Computed values

* NbWTe3S, ultrathin sheet: DFT (PBEsol) electronic DOS in a window of about ±0.2 eV centered on the Fermi energy 0.830 states/eV per atom
* In5AgTe3 (space group P-62m): LAK electronic DOS in a window of about ±0.2 eV centered on the Fermi energy 0.323 states/eV per atom
* Y2GaP3 (space group P-6m2): DFT-LDA (remark: doubtful) electronic DOS in a window of about ±0.2 eV centered on the Fermi energy 0.320 states/eV per atom
* InBiS2 (space group P3m1), at 6 GPa: DFT-LDA electronic DOS in a window of about ±0.2 eV centered on the Fermi energy 0.234 states/eV per atom, Fermi-surface average of v_F 7.199 10⁵ m/s
* hcp Zn (space group P63/mmc), at 2 GPa: vdW-DF-cx electronic DOS in a window of about ±0.2 eV centered on the Fermi energy 0.167 states/eV per atom, Fermi-surface average of v_F 14.89 10⁵ m/s
* TaPtAs2Br2 (space group Pm), under uniaxial strain of +1% in the [010] direction: PBE+D3(BJ) electronic DOS in a window of about ±0.2 eV centered on the Fermi energy 0.383 states/eV per atom
* Hf2ZrC3 (space group P-3m1): DFT (PBE) electronic DOS in a window of about ±0.2 eV centered on the Fermi energy 0.140 states/eV per atom
* CoPt3GeSi3 (space group Pm), at 2 GPa: DFT (PBE) electronic DOS in a window of about ±0.2 eV centered on the Fermi energy 0.298 states/eV per atom